{"compound": "LaNiO6I", "space_group": "P312", "method": "BLYP", "remark": "doubtful: the gap is so narrow that the bands may be crossed or inverted", "computed band gap E_g [eV]": 0.11}
{"compound": "ilmenite ZnSnO3", "method": "PBEsol+D3", "electron band mass [m_0]": 0.18}